Simulation summary

Compound  Symmetry  Theory  Calculated band gap [eV]
ScYNa2S4  R-3m  hybrid DFT (HSE06)  3.0